Calculated properties

compound, space group, system, method, remark, result
CoAg2Al2, I4mm, "Cd_{Al} (12-fold site), 1 in 10", PBEsol, -, N(E) within ~0.4 eV of E_F 0.491 states/eV per atom; largest atomic spin magnetic moment 0.000 Bohr magnetons
HfZrAg, I4mm, "(100) surface, 8.0 Å film", PBEsol, -, surface formation energy 2.01 J m⁻²
MnCoCuNi, Pmmm, -, BEEF-vdW, doubtful, V/N 11.9 Å3/atom
Mg3Pb4S3Se4, R3m, -, TPSSh, -, calculated largest E_g near the Fermi energy 0.765 eV; calculated electronic gap between occupied and empty levels 0.765 eV
HfS2, -, sheet, PBEsol, -, electron affinity 5.20 eV
CdHg2STe2, Cmc21, -, Stillinger-Weber (force field), without LO-TO splitting, top zone-centre optical mode 348 1/cm
TaOCl2Br, C2/m, -, HSE06+D3(BJ), -, calculated largest E_g near the Fermi energy 3.824 eV; calculated electronic gap between occupied and empty levels 3.824 eV
Cd2Hg3S3Se2, Imm2, -, TM, -, calculated electronic gap between occupied and empty levels 0.025 eV